First-principles data

Within ωB97X-D3(BJ), the ligand redistribution TaCl5(g) + GeH4(g) → TaHCl4(g) + GeH3Cl(g) is found to have a length of the reacting Ta–Cl bond in the first reactant of 2.27 angstrom, a Mayer bond order of the reacting Ta-Cl bond in the first reactant of 1.22, a Hirshfeld charge of Ta in the first reactant of 0.61 e, a length of the reacting Ge–H bond in the second reactant of 1.53 angstrom, a Mayer bond order of the reacting Ge-H bond in the second reactant of 0.96 and a Hirshfeld (stockholder) charge of germanium in the second reactant of 0.24 e.